{"compound": "fluorinated anatase TiO2(101) slab with F densities of 5.2 nm⁻² (terminal) and 5.2 nm⁻² (bridging)", "system": "I atom (bonded to Ti of the surface) of reacted SiH2I2 (split into FH2ISi (with F from the slab, with no bond to the surface) and I (on Ti)), coverage = 0.86/nm2", "method": "r2SCAN ΔSCF on r2SCAN+rVV10 geometries", "remark": "its lab check passed, but had no case like this; other products may be lower", "I 3d5/2 binding energy (referenced to the vacuum level of the adsorbate-free surface, calibrated to one measured line) [eV]": 625.65}